Simulation summary

optPBE-vdW gives orthorhombic GaAl2B2N5 (space group Imm2) (remark: without LO-TO splitting) a maximum zone-center phonon frequency (no LO-TO splitting) of 964 1/cm.

DFT-PBEsol gives InNiF6 (space group R-3) (-1.5% uniaxial strain along [0001]) (remark: doubtful; without LO-TO splitting) a maximum zone-center phonon frequency (no LO-TO splitting) of 575 1/cm.

DFT-PBEsol gives HgMn3SeTe3 (space group P3m1) (on the lattice of HgZn3SeTe3) (remark: without LO-TO splitting) a maximum zone-center phonon frequency (no LO-TO splitting) of 236 1/cm.

DFT-r2SCAN gives cubic WMoPtAl (space group F-43m) (remark: without LO-TO splitting) a maximum zone-center phonon frequency (no LO-TO splitting) of 295 1/cm.

rev-vdW-DF2 predicts that rhombohedral magnesium telluride (space group R-3m) (uniaxial [11-20] strain of -2%) (remark: without LO-TO splitting) has a maximum zone-center phonon frequency (no LO-TO splitting) of 255 1/cm.

DFT-PBEsol gives V3Ag (space group Cmmm) (remark: without LO-TO splitting) a maximum zone-center phonon frequency (no LO-TO splitting) of 267 1/cm.

DFT-r2SCAN predicts that orthorhombic ordered Mg0.25Cd0.5Hg0.25S (space group Amm2) (remark: without LO-TO splitting) has a maximum zone-center phonon frequency (no LO-TO splitting) of 324 1/cm.

DFT-HSE06 predicts that As2SiO5 (space group Cmc21) (remark: without LO-TO splitting) has a maximum zone-center phonon frequency (no LO-TO splitting) of 1139 1/cm.

r2SCAN+D3(BJ)-ATM gives rhombohedral NaScBi2O6 (space group R3) (remark: without LO-TO splitting) a maximum zone-center phonon frequency (no LO-TO splitting) of 570 1/cm.

DFT-PBEsol gives monoclinic GaB3Sb2As2 (space group Cm) (uniaxial [010] strain of +1%) (remark: without LO-TO splitting) a maximum zone-center phonon frequency (no LO-TO splitting) of 626 1/cm.

PET-OMat-S (machine-learned potential) predicts that B1 chromium monocarbide (+1.6% (110) biaxial strain, out-of-plane dimension fixed) (remark: without LO-TO splitting) has a maximum zone-center phonon frequency (no LO-TO splitting) of 383 1/cm.

rev-vdW-DF2 gives BaSeS (space group Cmcm) (remark: without LO-TO splitting) a maximum zone-center phonon frequency (no LO-TO splitting) of 355 1/cm.

DFT-r2SCAN predicts that TiIr2Al (space group Fm-3m) (on the lattice of TiCo2Al) (remark: without LO-TO splitting) has a maximum zone-center phonon frequency (no LO-TO splitting) of 411 1/cm.

HSE06+D3(BJ) predicts that H2SO4 (space group C2/c) (at 3 GPa) (remark: without LO-TO splitting) has a maximum zone-center phonon frequency (no LO-TO splitting) of 3103 1/cm.

MACE-MPA-0+D3(BJ) (machine-learned potential) gives tetragonal RbNa2SbO4 (space group I-42m) (remark: without LO-TO splitting) a maximum zone-center phonon frequency (no LO-TO splitting) of 709 1/cm.

DFT-r2SCAN predicts that orthorhombic strontium tin oxide (space group Imma) (under +0.75% shear between [010] and [100]) (remark: without LO-TO splitting) has a maximum zone-center phonon frequency (no LO-TO splitting) of 764 1/cm.

DFT-PBEsol gives trigonal ordered In0.5Al0.5Sb (space group P3m1) (remark: without LO-TO splitting) a maximum zone-center phonon frequency (no LO-TO splitting) of 305 1/cm.

MACE-MPA-0 (machine-learned potential) predicts that Ni2Al (space group I4/mmm) (on the lattice of Pt2Al) (remark: without LO-TO splitting) has a maximum zone-center phonon frequency (no LO-TO splitting) of 181 1/cm.

DFT-r2SCAN predicts that LiNbO3-type lithium metatantalate (+3% axial strain along [0001] at fixed cross-section) (remark: without LO-TO splitting) has a maximum zone-center phonon frequency (no LO-TO splitting) of 900 1/cm.

DFT-PBEsol predicts that Nb2Mn3Sn (space group R-3m) (on the lattice of Nb2Mn3Ge) (remark: without LO-TO splitting) has a maximum zone-center phonon frequency (no LO-TO splitting) of 458 1/cm.

DFT-PBEsol predicts that IrSb (space group P63/mmc) (remark: without LO-TO splitting) has a maximum zone-center phonon frequency (no LO-TO splitting) of 181 1/cm.

DFT (LDA) predicts that monoclinic ordered In0.25Ga0.5Al0.25Sb0.5As0.5 (space group Cm) (remark: without LO-TO splitting) has a maximum zone-center phonon frequency (no LO-TO splitting) of 340 1/cm.

PET-MAD-S 1.6 (machine-learned potential) predicts that monoclinic Sn2HfSiO8 (space group C2/m) (remark: without LO-TO splitting) has a maximum zone-center phonon frequency (no LO-TO splitting) of 809 1/cm.

rVV10 predicts that PbHgS2 (space group Amm2) (remark: without LO-TO splitting) has a maximum zone-center phonon frequency (no LO-TO splitting) of 234 1/cm.